Computed values

According to r2SCAN, Ni20Sc3B6 [Fm-3m, #225] has a formation energy of -0.43 eV per atom. According to r2SCAN+rVV10, Cs3LaTm2Te6 [C2/m] has a formation energy of -1.67 eV per atom. According to r2SCAN, Ru5Cr [Amm2, #38] has a formation energy of 0.04 eV per atom. At the r2SCAN+rVV10 level, YbNaSe2 [P63/mmc, #194] shows a formation energy of -1.75 eV per atom. According to r2SCAN, ZnW4V5 [P4/mmm, #123] has a formation energy of -0.05 eV per atom. According to r2SCAN, CdPd3H [Pm-3m, #221] has a formation energy of -0.31 eV per atom. According to r2SCAN, K2Li2GeO4 [P-1] has a formation energy of -2.00 eV per atom. At the r2SCAN level, Pt8Rh2Zr [C2/m, #12] shows a formation energy of -0.40 eV per atom. According to r2SCAN, ZnMg4Sr [Pmma, #51] has a formation energy of -0.11 eV per atom. At the r2SCAN level, Cu3Mg2Ca [P63/mmc, #194] shows a formation energy of -0.03 eV per atom. At the r2SCAN+U level, NbCoBa2O6 [I4/mmm, #139] shows a formation energy of -2.76 eV per atom. At the r2SCAN+rVV10 level, C14H16CdI2N4O2 [C2/c, #15] shows a formation energy of -0.23 eV per atom. At the r2SCAN level, Ag2F5 [C2/c, #15] shows a formation energy of -1.20 eV per atom. According to r2SCAN+rVV10, C10H13CuN3O6 [P-1] has a formation energy of -0.40 eV per atom. According to r2SCAN, Ga8Mo3 [C2/m, #12] has a formation energy of -0.15 eV per atom. At the r2SCAN level, Sc6CO5 [C2/m, #12] shows a formation energy of -2.87 eV per atom. At the r2SCAN level, LaRhIrO6 [P-31c] shows a formation energy of -1.68 eV per atom. According to r2SCAN+rVV10, Ba6PoSe5 [C2/m, #12] has a formation energy of -2.29 eV per atom. At the r2SCAN level, HgAsF6Cl [C2, #5] shows a formation energy of -1.94 eV per atom. According to r2SCAN, Ga4Cu2Sr3 [C2/m, #12] has a formation energy of -0.38 eV per atom. At the r2SCAN+rVV10 level, La4SiAsSe2 [P2/m, #10] shows a formation energy of -1.85 eV per atom. At the r2SCAN level, Mo6Mn6C [Fd-3m] shows a formation energy of 0.05 eV per atom. According to r2SCAN, MgZr2In [I4/mmm] has a formation energy of -0.24 eV per atom. At the r2SCAN+rVV10 level, SnRbCsI4 [I4mm, #107] shows a formation energy of -1.21 eV per atom.